Simulation summary

Zn2In2S5 (R3m), gallium dopant on a zinc site (Ga_Zn) (site 1 of 2), 1 in every 8 substituted by HSE06+D3(BJ) (remark: doubtful: it includes the strain energy of another functional's geometry) -> energy of substitution 1.63 eV
SnGe5Te6 (Pm), antimony dopant on a germanium site (Sb_Ge) (site 3 of 3), 1 in every 10 substituted by LDA (remark: doubtful: it includes the strain energy of another functional's geometry) -> energy of substitution 0.53 eV
In2Ga2As3Sb (Pmm2), germanium dopant on a gallium site (Ge_Ga) (next to 4 As), 1 in every 8 substituted by r²SCAN (remark: doubtful: the k-mesh, or the interpolation on it, may be too coarse) -> energy of substitution 1.19 eV
LiNbO3-type magnesium titanate (R3c), bismuth dopant on a titanium site (Bi_Ti), 1 in every 8 substituted by r²SCAN -> energy of substitution 8.03 eV
Ba5InGa2 (Fmmm), Zn substituting for Ga, 1 in 8 by r²SCAN+SOC -> energy of substitution 0.60 eV
alpha-PbO2-type stannic oxide (Pbcn), Re on the Sn site, 1 in 8 by r²SCAN+D3(BJ) -> energy of substitution 1.65 eV
Nb6IrNi (Pm-3), silver dopant on an iridium site (Ag_Ir), 1 in every 4 substituted by OFR2 (remark: doubtful: it includes the strain energy of another functional's geometry) -> energy of substitution 2.76 eV
CaRhGa3 (I4mm), aluminum dopant on a gallium site (Al_Ga) (8-fold site), 1 in every 15 substituted by PBEsol -> energy of substitution -0.13 eV
Y5Si3 (P63/mcm), lead dopant on a silicon site (Pb_Si), 1 in every 12 substituted by r²SCAN -> energy of substitution 0.34 eV
B3P2Sb (P3m1), Si substituting for P (site 4 of 4), 1 in 16 by r²SCAN+rVV10 (remark: doubtful) -> energy of substitution 0.75 eV
Ti4Ni4Ge3Si5 (Pm), platinum dopant on a nickel site (Pt_Ni) (site 1 of 4), 1 in every 8 substituted by MACE-MPA-0 (machine-learned potential) -> energy of substitution -0.38 eV
sodium (Im-3m), titanium substitutional (Ti_Na), 1 in every 32 substituted by LDA (remark: doubtful: it includes the strain energy of another functional's geometry) -> energy of substitution 3.10 eV